formula & space group & system & method & remark & result \\
\hline
Ti$_2$MoN$_3$ & #71 & - & LAK & - & density of states within about 0.2 eV of the Fermi level 0.406 states/eV per atom \\
Ag$_8$Pb & #139 & - & r2SCAN & doubtful & density of states within about 0.2 eV of the Fermi level 0.218 states/eV per atom \\
CuInGaTe$_4$ & #16 & - & r2SCAN & - & density of states within about 0.2 eV of the Fermi level 0.563 states/eV per atom \\
IrRuZnGa & F-43m & +2% biaxial strain in the (110) plane, other dimensions held & r2SCAN & - & density of states within about 0.2 eV of the Fermi level 0.923 states/eV per atom; mean Fermi velocity 4.438 10⁵ m/s; energy relative to the unstrained cell 16.42 meV/atom; mean in-plane stress, positive in tension 9.381 GPa \\